Computed values

## PdGeS3 (C2/m)
DFT-HSE06 results
calculated band gap: 2.22 eV

## Al2(HPO4)(H2PO4)(PO4) (P1)
DFT-r2SCAN results
calculated band gap: 6.38 eV

## K2PtF4 (P4/mmm)
DFT-HSE06 results
calculated band gap: 3.51 eV

## Ta2BC (Pmmn)
DFT-r2SCAN results
net magnetization: 0.00 μB/atom

## Sm2Zn6Sb7 (R-3m)
DFT-r2SCAN results
cell volume per atom: 27.7 Å³ per atom

## 1T-SnSe2
DFT-HSE06 results
calculated E_g (direct): 1.85 eV
experiment: smallest direct gap 1.62 eV (CdI2 type, single crystal, 300 K, forbidden direct transitions, optical absorption edge)

## orthorhombic BaI2
r²SCAN+rVV10 results
net magnetization: 0.00 μB/atom

## Li4Fe3VO8 (P1)
r²SCAN+U results
ΔH_f: -2.04 eV/atom